| crystal | space group | system | theory | result |
|---|---|---|---|---|
| Y4ZnC2Bi | P-6m2, no. 187 | (11-20) face, 9.1 Å thick film | r2SCAN+SOC | density of electronic states g(E) within roughly 0.2 eV on either side of the Fermi level 0.298 states/eV per atom |
| Al4GaP4As | Cm, no. 8 | (010) face, 3.9 Å thick film | PBEsol | electron affinity (EA) 3.84 eV |
| Al4NiPt3Sr2 | C222, no. 21 | - | r2SCAN+SOC | density of electronic states g(E) within roughly 0.4 eV on either side of the Fermi level 0.494 states/eV per atom |
| Ni3YSi2 | P6/mmm, no. 191 | - | PET-OMat-S (machine-learned potential) | cell volume per atom 13.9 Å^3/atom |
| SnAuSb | P3m1, no. 156 | Vac_{Sb}⁰, simulation box of 27 atoms | r²SCAN | density of electronic states g(E) within roughly 0.4 eV on either side of the Fermi level 0.464 states/eV per atom |
| Ni3Ru7 | P-6m2, no. 187 | - | r²SCAN | a-axis lattice constant 2.673 angstrom; c lattice constant 20.68 angstrom |
| Pd2Mo | R-3m, no. 166 | (0001) face, 6.7 Å thick film | BLYP | work function Φ 3.89 eV |
| Pt3CaSi | I4mm, no. 107 | (100) face, 4.0 Å thick film | r²SCAN | surface formation energy 1.40 J/m2 |
| AgRhLa2Mg4 | Amm2, no. 38 | Ag_{i}⁰, simulation box of 32 atoms | r²SCAN | displacement d_max of the most displaced host atom 2.737 angstrom |
| InHBr | C2/m, no. 12 | (001) face, 17.9 Å thick film | PET-OMAD-S (machine-learned potential) | surface formation energy 0.12 J/m2 |
| MoTiW2Te8 | Pmm2, no. 25 | In_{Ti}, 1 out of 4 | r2SCAN+rVV10 | density of electronic states g(E) within roughly 0.4 eV on either side of the Fermi level 0.378 states/eV per atom |
| SnMgK2Te4 | I-42m, no. 121 | - | PET-OMat-S+D3(BJ) (machine-learned potential) | Voigt–Reuss–Hill shear modulus 12.45 GPa; E_Hill 31.13 GPa; single-crystal elastic constant C11 37.14 GPa; single-crystal elastic constant C12 13.99 GPa; single-crystal elastic constant C13 8.72 GPa; single-crystal elastic constant C33 50.05 GPa |